Simulation summary

With scalar-relativistic r2SCAN, we obtain for the Mg–Br pair (neutral atoms, isolated) (in the lowest electronic state located) an energy difference ΔE between the second-lowest and lowest electronic configurations found at a separation of 0.25 Å of 0.96 eV, an energy difference ΔE between the second-lowest and lowest electronic configurations found at a separation of 0.3 Å of 0.05 eV and an energy difference ΔE between the second-lowest and lowest electronic configurations found at a separation of 0.7 Å of 0.60 eV. Calculations on a Ga atom (neighbours O at 1.84, 1.86 and 1.87 Å; H at 1.57 Å; nearest metal Ga at 2.97 Å; 1.57 Å from the defect) at an O vacancy holding one H (charge -1; as H on metal; the missing O was bonded to 3 Ga; nearest metals Ga at 1.8 Å, Ga at 1.9 Å, Ga at 2.3 Å, Zn at 3.1 Å and Zn at 3.2 Å) in gallium zinc oxide (amorphous, 1 Ga per 1 Zn) with LAK on r2SCAN geometries (remark: such values missed their lab check; a learned potential made the glass; metals trap two of the electrons, and in HSE06 such forms are almost never as stable as charge +1) yield a ⁷¹Ga quadrupole coupling constant (C_Q) of -10.0 MHz and an asymmetry parameter η of the electric field gradient tensor of 0.86. Calculations on the reaction HfCp(NMe2)3 → Hf(C5H5)(NMe2)2* + NMe2* (HfCp(NMe2)3 = (cyclopentadienyl)tris(dimethylamido)hafnium) at a full inhibitor layer of isopropanol (bound by iPrOH → C3H7O* + ½ H2; 4.0 per nm²), less one molecule per cell, on clean W(110) (1.48 nm² supercell, gas pressure 10 Pa) with transition-state theory on optB88-vdW//r2SCAN+rVV10 (remark: not checked against measurements; a product has no bond to the surface, and might desorb; an unconfirmed saddle; the inhibitors move aside, over an unknown barrier; the product can fall back, so it assumes a further step that takes 1 s; with estimated vibrations) yield a log10 of the net rate per site in s⁻¹ at 150 °C, ignoring competing reactions of -28.0, a log10 of the net rate per site in s⁻¹ at 250 °C, ignoring competing reactions of -26.2 and a log10 of the net rate per site in s⁻¹ at 350 °C, ignoring competing reactions of -25.2. With HSE06 ΔSCF on r2SCAN+rVV10 geometries, we obtain for a C atom (in C4H10Al; bonded to 2 H, C and Al; C-C 1.54 Å, C-Al 2.01 Å) of reacted AlEt3 (split into C4H10Al (on O) and C2H5 (on Ga)) on amorphous InGaZnO4 with 6.9 OH per nm² (coverage 0.86 per nm²) (remark: its lab check passed, but had no case like this; one small patch, and a learned potential made the glass; the surface is metastable, as it has a lower form; other products may be lower) a C 1s core-electron binding energy (CEBE) from the adsorbate-free substrate's vacuum level on a scale anchored to one measured line of 288.48 eV.